DFT results

Formula	System	Theory	Remark	Activation barrier (from the adsorbed state) [eV]	Transition-state energy (relative to the separated reactants) [eV]	Reverse barrier (from the adsorbed products) [eV]	Overall barrier (largest rise from any state to a later one, desorption included) [eV]
α-cristobalite SiO2(101) with 4.9 single silanols per nm²	reaction O-V(NMe2)3* + H2O + H2O → O-V(NMe2)2(OH)* + HNMe2 + H2O (co-reactant's ligand exchange; following O-H* + V(NMe2)4 → O-V(NMe2)3* + HNMe2; the grafted V is bonded to one O of the surface), 1.63 nm² cell	RPBE//r²SCAN+rVV10	r2SCAN+rVV10 missed its lab check on barriers; the reference surface isn't in its lowest form; the reference surface relaxed to a lower form	1.09	0.97	0.92	1.09